Simulation summary

Cs₂AgCl₇ [No. 139] was studied in DFT-HSE06, where its calculated VBM–CBM gap equals 1.94 eV.
A neutral arsenic vacancy (next to 3 Al and 1 In) in InAl₂As₃ [No. 36] (36-atom cell) was studied in DFT-PBEsol (remark: doubtful), where its total magnetization of the cell equals 0.482 Bohr magnetons and its highest spin moment of any atom equals 0.037 Bohr magnetons.
Mg₂CuAs₂O₈ [No. 2] was studied in DFT-PBEsol (remark: doubtful), where its hole effective mass (harmonic mean over directions) equals 3.677 m_0.
Within PET-MAD-S 1.6 (machine-learned potential), Ti₈In [No. 139] (remark: without LO-TO splitting) is found to have a maximum zone-center phonon frequency (no LO-TO splitting) of 264 cm-1.
Within DFT-HSE06, a neutral Ag vacancy in CaAgBi [Cmc21] (24-atom cell, from the pure elements) (remark: doubtful: it includes the strain energy of another functional's geometry) is found to have a defect formation enthalpy ΔHf of 0.31 eV.
Cs4PtO4 [C2/m] was studied in SG4, where its N(E) within ~0.2 eV of EF equals 1.298 states/eV per atom.
The (001) surface plane of Li₃Ba₂TaN₄ [No. 15] (14.4 Å film) was studied in DFT-HSE06, where its calculated VBM–CBM gap equals 2.34 eV.
A neutral sulfur vacancy (next to 4 In) in MnSnIn₄S₈ [No. 160] (28-atom cell) was studied in DFT-PBEsol (remark: not the ground state), where its N(E) within ~0.4 eV of EF equals 0.267 states/eV per atom, its spin polarization P close to the Fermi level equals -56.89 %, its total magnetization of the cell equals 2.229 Bohr magnetons and its highest spin moment of any atom equals 1.559 Bohr magnetons.
A neutral molybdenum vacancy (site 1 of 2) in NbWMo₂C₂ [No. 4] (24-atom cell) was studied in SOGGA, where its N(E) within ~0.4 eV of EF equals 0.486 states/eV per atom.
Within DFT-r2SCAN, a neutral yttrium vacancy in Ca₂YCu₂ [No. 127] (30-atom cell) is found to have an average outward displacement of the defect's nearest neighbors of 0.173 Å and a maximum host-atom displacement of 0.254 Å.
The (11-20) surface plane of NaBeP [No. 187] (3.7 Å film) was studied in DFT-HSE06, where its calculated minimum direct band gap equals 1.744 eV.
ScAgSe2 [P-3m1] was studied in DFT-PBEsol, where its incompressibility equals 76 GPa.
Within DFT-PBEsol, a neutral oxygen vacancy (site 1 of 4) in CaNbSi₂O₇ [No. 5] (33-atom cell, from the pure elements) is found to have a defect formation enthalpy ΔHf of 5.54 eV.
Hf₂IrPd [No. 12] was studied in DFT-r2SCAN, where its cell parameter a equals 13.47 Å, its length of lattice vector b equals 3.244 Å, its lattice constant c equals 8.810 Å, its density equals 14.92 g/cm3, its average distance from each atom to its closest neighbor equals 2.717 Å and its angle between the a and c axes of the conventional cell equals 130.7 degrees.
A neutral chromium-on-phosphorus antisite defect in LaCrP₂O₈ [No. 147] (36-atom cell, from the pure elements) was studied in DFT-PBEsol, where its defect formation enthalpy ΔHf equals 2.59 eV.
A cobalt-on-iron substitution in Ru₄FeAl₃ [No. 123] (1 in 4) was studied in DFT-HSE06, where its N(E) within ~0.4 eV of EF equals 0.465 states/eV per atom, its spin polarization P close to the Fermi level equals -4.99 %, its total magnetization of the cell equals 4.135 Bohr magnetons and its highest spin moment of any atom equals 3.311 Bohr magnetons.
A (10-10)-cut slab of MgSc₂SnO₆ (about 9 Å thick (on the ordered crystal's own axes), with Al for the outermost Sc) was studied in HISS, where its IP equals 7.15 eV.
A phosphorus-on-selenium substitution (site 5 of 5) in Hf₂TiSSe₅ [No. 8] (1 in 15) was studied in SevenNet-0 (machine-learned potential) (remark: doubtful: it includes the strain energy of another functional's geometry), where its substitutional energy equals 1.28 eV.
Within r²SCAN+SOC, the (001) surface plane of filled β-Mn-type Mo₃Pt₂N (3.4 Å film) (remark: doubtful: it includes the strain energy of another functional's geometry) is found to have a surface energy per unit area of 2.74 J/m^2.
Within DFT-r2SCAN, a mercury-on-zinc substitution (site 4 of 7) in ordered Cd₀.₁₂₅Zn₀.₈₇₅S [No. 6] (1 in 14) is found to have a cell parameter a of 6.720 Å, a length of lattice vector b of 3.865 Å, a lattice constant c of 12.71 Å, a ⟨dNN⟩ (dopant site, 4-fold coordination) of 2.519 Å and a ΔV/V (per-atom volumes) of 1.825 %.
The (100) surface plane of strontium dioxide (SrO₂) [No. 71] (14.7 Å film) was studied in optB88-vdW, where its E_vac − E_CBM equals 1.59 eV.
Cu₇IrAl₈O₁₆ [No. 12] (close pair) was studied in Hartree-Fock (remark: doubtful: it includes the strain energy of another functional's geometry), where its pair binding energy (negative = bound) equals 1.115 eV.
Within DFT-HSE06, the (001) surface plane of Pd₈Al [No. 139] (7.7 Å film) (remark: doubtful: it includes the strain energy of another functional's geometry) is found to have a surface energy per unit area of 1.53 J/m^2.
A neutral chlorine-on-lithium antisite defect in LiOsCl₆ [No. 12] (32-atom cell) was studied in r²SCAN+rVV10, where its total magnetization of the cell equals 0.000 Bohr magnetons and its highest spin moment of any atom equals 1.708 Bohr magnetons.
Within DFT-PBEsol, the (110) surface plane of Co₂PtCu₂ [No. 71] (6.3 Å film) is found to have a net magnetization of 0.72 μB/atom.
Within DFT (LDA), Pb₂GeBr₆ [No. 162] is found to have a calculated largest gap near EF of 1.975 eV and a calculated highest occupied to lowest unoccupied eigenvalue gap of 1.975 eV.
Within MACE-MPA-0 (machine-learned potential), Cs₂IrCl₄Br₂ [No. 139] is found to have a formation enthalpy of -1.30 eV atom⁻¹.
Within DFT-PBEsol, KSnH [No. 2] is found to have a calculated largest gap near EF of 0.483 eV and a calculated highest occupied to lowest unoccupied eigenvalue gap of 0.483 eV.
The (001) surface plane of Mg₂GaAl₂ [No. 10] (13.8 Å film) was studied in DFT-HSE06, where its work function equals 4.17 eV.
Within DFT-PBEsol, a neutral scandium vacancy (site 2 of 4) in YScN₂ [No. 25] (32-atom cell) (remark: doubtful) is found to have a total magnetization of the cell of 0.368 Bohr magnetons and a highest spin moment of any atom of 0.069 Bohr magnetons.
Co₂Ni₃PtSi₆ [No. 6] was studied in DFT-HSE06, where its N(E) within ~0.4 eV of EF equals 0.158 states/eV per atom.
The (10-10) surface plane of Ti₅In [No. 189] (17.5 Å film) was studied in DFT-PBEsol, where its work function equals 3.20 eV.